First-principles data

| crystal | case | method | remark | result |
|---|---|---|---|---|
| the aqueous oxidation of the Si-Si bond of SiF3-SiH2OH (a cluster model of silicon) by HO2⁻ | 3 further explicit waters, etchant at 1 mol/L, multistep oxidation | B3LYP-D4/C-PCM | this method missed its lab check | rise in G at 25 °C evaluated between the same two points as the ωB97M-V barrier 50.8 kJ/mol |
| •Si≡Si3 defect near the HfSiO4/Si(001) interface | 0.6 Å into the Si from interface 1, the upper (001) face of Si against HfSiO4, total charge 0, reaction: Si-H + H2O → Si-OH + H2 | r²SCAN+rVV10 | one path at one site in one model; not checked against measurements | activation barrier in the forward direction 2.03 eV; reverse activation energy 1.39 eV; reaction energy (negative = exothermic) 0.64 eV |
| tetragonal P42/nmc ZrO2 with Ga and V substituting 3.12% and 3.12% of the cations, respectively | zero external stress, random alloy modelled by one Zr30GaVO64 SQS | r²SCAN+rVV10 | - | density ρ 6.014 g cm⁻³; effective polar-mode frequency 226 cm-1 |
| the reactant complex of the gas-phase oxidative addition IrCp + CH3OH → IrH(CH3O)Cp | triplet | ωB97X-D3(BJ) | - | O–H distance (bond broken in the reaction) 0.96 Å; MBO of the O–H bond that breaks in the reaction 0.95; Ir-O internuclear distance for the bond formed in going from reactants to products 2.16 Å; Mayer bond order (MBO) of the Ir–O bond created during the reaction 0.31; Ir-H internuclear distance for the bond formed in going from reactants to products 2.63 Å; Mayer bond order (MBO) of the Ir–H bond created during the reaction 0.00 |